A neutral Al antisite on the Ti site in AlCuRhTi [F-43m] (periodic cell with 32 atoms) was studied in HSE06 hybrid DFT, where its near-Fermi-level density of states (DOS, window half-width ≈ 0.4 eV) equals 0.478 states/eV per atom.

A neutral Ni-site vacancy (site 3 of 3) in Ni9GdMg2 [R-3m] (periodic cell with 36 atoms) was studied in r2SCAN meta-GGA, where its near-Fermi-level density of states (DOS, window half-width ≈ 0.4 eV) equals 0.879 states/eV per atom, its degree of spin polarisation around E_F equals -39.91 % and its largest on-site spin moment equals 6.758 Bohr magnetons.

Within HSE06 hybrid DFT, Pd8Cd7AuBi2 [C2] is found to have a near-Fermi-level density of states (DOS, window half-width ≈ 0.4 eV) of 0.297 states/eV per atom.

Within r2SCAN+D3(BJ), Pt2SnTiSe8 [P3m1] is found to have a near-Fermi-level density of states (DOS, window half-width ≈ 0.4 eV) of 0.189 states/eV per atom.

IrY2Si2 [C2/m] was studied in DFT-LDA, where its near-Fermi-level density of states (DOS, window half-width ≈ 0.4 eV) equals 0.607 states/eV per atom.

A neutral Cu-site vacancy (site 2 of 3) in Zn6Cu5Pd [Cmmm] (periodic cell with 36 atoms) was studied in DFT (PBEsol), where its near-Fermi-level density of states (DOS, window half-width ≈ 0.4 eV) equals 0.297 states/eV per atom.

Within r2SCAN+SOC, a neutral N interstitial in Al2In6N5P3 [Cm] (periodic cell with 32 atoms) is found to have a near-Fermi-level density of states (DOS, window half-width ≈ 0.4 eV) of 0.112 states/eV per atom.

Within WC, W12Al2Nb [I4/m] is found to have a near-Fermi-level density of states (DOS, window half-width ≈ 0.4 eV) of 0.544 states/eV per atom.